## NbIrSi (Pnma)
r2SCAN meta-GGA results
1D u_rms(Nb) at 298 K: 0.058 Å
1D u_rms(Ir) at 298 K: 0.052 Å
1D u_rms(Si) at 298 K: 0.059 Å

## InSnMoO6 (P42nm)
r2SCAN+U and HSE06 results
peak electromechanical coupling k² of the shear thickness mode: 0.1 %
largest effective transverse piezoelectric coefficient of a clamped film: 0.22 C/m²
maximum energy harvesting figure of merit: 0.2 GPa

## CaAl2O4 (P63)
r2SCAN meta-GGA results
remark: signs depend on the cell's orientation
piezoelectric constant d14: 0.0 pC/N
piezoelectric constant d15: -11.3 pC/N
piezoelectric constant d31: -0.2 pC/N
piezoelectric constant d33: -4.3 pC/N

## CuMoTeO6 (P21212), T = 300 K
r2SCAN+rVV10 results
third- to second-order force ratio F_3/F_2 in percent at classical thermal displacements: 15
100 × τ_4ph⁻¹/τ_total⁻¹ for heat-carrying modes: 16
tunnelling contribution as a percentage of thermal conductivity: 18